Simulation summary

Crystal & Space group & Case & Functional & Result \\
\hline
TaZrSiBO$_{8}$ & I-4m2 & - & r2SCAN & bulk modulus B$_{0}$ 262 GPa \\
TcNb$_{5}$Hf$_{2}$ & Pmm2 & spin-orbit: if heavy & Eliashberg theory (on r2SCAN's linear response, with PBEsol's spin-orbit correction) & isotropic Migdal–Eliashberg critical temperature 8.8 K; anisotropic Eliashberg Tc with the r2SCAN functional (incl. SOC correction, if any) 9.5 K; electron-phonon coupling constant 0.96; ω$_{log}$ (r2SCAN, with any SOC correction) 13.9 meV; r2SCAN electronic specific heat coefficient γ, including any spin-orbit correction 39.26 mJ/(mol K²); clean-limit λ$_{L}$ (r2SCAN, SOC-corrected where applicable) 54 nm \\